First-principles data

compound & symmetry & case & method & remark & isotropic ²⁹Si hyperfine coupling a [MHz] & axial ²⁹Si hyperfine coupling b (A∥ = a + 2b) [MHz] \\
\hline
diamond cubic Si & Fd-3m & interstitial Re, charge -1, spin 1, about Td symmetry, nucleus: Si with 4 Si at 2.35 to 2.38 Å and 1 Re at 2.71 Å, 2.71 Å from the atom with the most spin, mean of 6 alike & PBEsol on HSE06 geometries & sensitive to the k-mesh; rough, as it's sensitive to the k-mesh; the isotropic part lacks core polarization & 3.03 & -0.12 \\
4H-silicon carbide & - & P_Si-Va_Si pair, 4H polytype, charge 0, spin 3/2, on the hexagonal site of Si and the quasi-cubic site of Si, about Cs symmetry, nucleus: Si with 4 C at 1.84 to 1.90 Å, 3.71 Å from the atom with the most spin, mean of 2 alike & DD-PBE0 on HSE06 geometries & the isotropic part lacks core polarization & 8.86 & -0.24 \\
sinoite (disilicon dinitride oxide) & - & Sb_Si center, charge 0, spin 1/2, about C1 symmetry, nucleus: Si with 1 O at 1.64 Å and 3 N at 1.71 to 1.73 Å, 3.09 Å from the atom with the most spin & r2SCAN on HSE06 geometries & the isotropic part lacks core polarization & 9.47 & -0.89 \\
beta-silicon nitride & - & Sb_N center, charge -1, spin 1/2, on the N site with 3 Si at a mean 1.74 Å, about Cs symmetry, nucleus: Si with 3 N at 1.76 to 1.83 Å and 1 Sb at 2.36 Å, with the most spin & r2SCAN on HSE06 geometries & this charge is never the stable one; the isotropic part lacks core polarization & -468 & -31.2 \\
quartz (silicon dioxide) & P3221, #154 & Mg_Si-Va_O pair, charge +1, spin 1/2, about C1 symmetry, nucleus: Si with 4 O at 1.58 to 1.81 Å, part of the defect, 5.81 Å from the atom with the most spin & PBEsol on HSE06 geometries & HSE06, which gave the structure, may spread the hole too far; the isotropic part lacks core polarization & 0.00 & -0.06 \\